CuS2 (Pnma, No. 62) was studied in DFT (r2SCAN), where its density equals 3.74 g/cm³, its energy relative to competing phases equals 84 meV/atom, its atomisation energy per atom equals 3.37 eV/atom and its density of states at the Fermi energy equals 0.43 per eV per atom. In experiments on CuS2 (pyrite type, Pa-3), the density is 4.24 g/cm³.